Simulation summary

K2 Nb1 O6 Ta1 in No. 123, uniaxial ε_[100] = +4.5%, ε⊥ = 0 by DFT (LDA) → mean distance to the nearest neighbour 2.157 Å, shortest distance from O to its first shell of neighbours 1.976 Å, longest distance from O to its first shell of neighbours 2.065 Å
SnSi5 in P3m1, +1.2% shear strain between [0001] and [11-20] by DFT-r2SCAN → mean distance to the nearest neighbour 2.385 Å, shortest distance from Sn to its first shell of neighbours 2.505 Å, longest distance from Sn to its first shell of neighbours 2.596 Å
wolframite nickel tungsten oxide, uniaxial ε_[001] = -3.6%, ε⊥ = 0 by DFT-r2SCAN → mean distance to the nearest neighbour 1.864 Å, shortest distance from O to its first shell of neighbours 1.804 Å, longest distance from O to its first shell of neighbours 2.107 Å
anhydrous cadmium sulfate in No. 63, with the lattice vectors of NiSO4 by DFT-PBEsol → mean distance to the nearest neighbour 1.571 Å, mean distance from the Cd site to its 6 nearest neighbours 2.152 Å
B8 Fe1 Mo1 in No. 12, uniaxial ε_[010] = -2.25%, ε⊥ = 0 by DFT-PBE → mean distance to the nearest neighbour 1.806 Å, shortest distance from B to its first shell of neighbours 1.716 Å, longest distance from B to its first shell of neighbours 2.030 Å
I1 K1 Mg1 Ni1 O6 in No. 149, (0001) plane strained biaxially by +3.6%, remaining dimensions unchanged by DFT-r2SCAN → mean distance to the nearest neighbour 2.055 Å, shortest distance from O to its first shell of neighbours 1.911 Å, longest distance from O to its first shell of neighbours 2.132 Å
As1 Cl1 O4 Y4 in No. 10, uniaxial ε_[010] = +1%, ε⊥ = 0 by DFT-r2SCAN → mean distance to the nearest neighbour 2.385 Å, shortest distance from Y to its first shell of neighbours 2.236 Å, longest distance from Y to its first shell of neighbours 2.365 Å
AuScSe2 in I41/amd, on the lattice of AgScSe2 by DFT-PBE → mean distance to the nearest neighbour 2.745 Å, mean distance from the Au site to its 4 nearest neighbours 2.757 Å
Al1 N3 Sc1 Y1 in No. 12, uniaxial ε_[001] = +2.4%, ε⊥ = 0 by DFT-PBE → mean distance to the nearest neighbour 2.164 Å, shortest distance from Y to its first shell of neighbours 2.323 Å, longest distance from Y to its first shell of neighbours 2.425 Å
Al3PAsSb in P3m1, +0.75% shear strain between [0001] and [11-20] by DFT-r2SCAN → mean distance to the nearest neighbour 2.453 Å, shortest distance from Al to its first shell of neighbours 2.370 Å, longest distance from Al to its first shell of neighbours 2.658 Å
Ge2 Ir1 Ni3 Si2 in No. 6, (100) plane strained biaxially by +4.5%, remaining dimensions unchanged by DFT-PBEsol → mean distance to the nearest neighbour 2.380 Å, shortest distance from Ge to its first shell of neighbours 2.408 Å, longest distance from Ge to its first shell of neighbours 2.905 Å
PbTl2GeTe2, sheet, -1.2% uniaxial strain along a shortest lattice vector by DFT-PBEsol → mean distance to the nearest neighbour 2.782 Å, height between the outermost atoms 9.224 Å, shortest distance from Tl to its first shell of neighbours 2.653 Å, longest distance from Tl to its first shell of neighbours 2.903 Å, transverse strain in the plane 0.344 %